DFT results

With TASK, we obtain for a Ga vacancy with added 3 H near the interface of amorphous SiO2 on amorphous InGaZnO4 (2.6 Å into the amorphous InGaZnO4 from interface 1) (remark: one site in one model; one charge is only metastable; the glass itself may hold the carrier; the passivant doesn't stay bonded at the defect; includes a wider rearrangement of the stack; an unsure charge correction; the same calculation in HSE06 missed its lab check) an ε(+6/+5) − E_VBM, a-InGaZnO₄ of -0.67 eV, an ε(+5/+2) − E_VBM, a-InGaZnO₄ of -0.25 eV and an ε(+4/+2) − E_VBM, a-InGaZnO₄ of -0.52 eV.
Calculations on nitrogen on the oxygen site near the interface of a-Al₂O₃ on a-InGaZnO₄ (site in the amorphous InGaZnO₄ film, 6.6 Å off interface 2, bonds to 2 gallium, 1 indium and 1 zinc) with HISS (remark: one site in one model; a metastable level in HSE06; includes a wider rearrangement of the stack; not converged with the cell's size; an unsure charge correction; its depth differs with its charge; the same calculation in HSE06 missed its lab check) yield an ε(+2/+1) − E_VBM, a-InGaZnO₄ of 2.22 eV.
With TASK, we obtain for O interstitial near the amorphous HfO₂/amorphous InGaZnO₄ interface (5.5 Å deep in the a-HfO₂ layer measured from interface 2, with bonds to 2 Hf and 1 O when charged +2, and to 3 Hf when charged -2) (remark: one site in one model; a metastable level in HSE06; the defect moves or rebonds away from this site; its depth differs with its charge; the same calculation in HSE06 missed its lab check) an ε(0/-1) − E_VBM, a-InGaZnO₄ of 1.47 eV.